First-principles data

TiV3O8 (Cm) by DFT-PBE => mean density of states in a window of roughly ±0.4 eV centred on E_F 0.386 states/eV per atom, near-E_F spin polarization 89.24 %, maximum local spin moment 0.978 Bohr magnetons
Li3Zr2Ir3B (R3m) by DFT-PBE (remark: doubtful) => mean density of states in a window of roughly ±0.4 eV centred on E_F 0.478 states/eV per atom
VMnAlC (P-6m2) by DFT-PBE => mean density of states in a window of roughly ±0.4 eV centred on E_F 0.736 states/eV per atom, near-E_F spin polarization 4.22 %, maximum local spin moment 1.308 Bohr magnetons
Ti6GaBSb (P-6), neutral vacant Ti site (VTi) (14-fold site), 27 atoms/cell by SCAN => mean density of states in a window of roughly ±0.4 eV centred on E_F 0.905 states/eV per atom
EuNi2As2 (I4/mmm) by DFT-PBE (remark: doubtful) => mean density of states in a window of roughly ±0.4 eV centred on E_F 1.074 states/eV per atom, near-E_F spin polarization 52.70 %
ordered Sn0.1Si0.4Ge0.5 (Cm), neutral vacant Ge site (VGe) (site 4 of 5), 30 atoms/cell by DFT-PBE => mean density of states in a window of roughly ±0.4 eV centred on E_F 0.197 states/eV per atom
Hf6W6Bi3Sb (R3) by AM05 => mean density of states in a window of roughly ±0.4 eV centred on E_F 0.602 states/eV per atom
CsO2 (I4/mmm), neutral vacant Cs site (VCs), (001)-oriented, in-plane biaxial strain of -2%, supercell size 24 atoms by AM05 => mean density of states in a window of roughly ±0.4 eV centred on E_F 1.534 states/eV per atom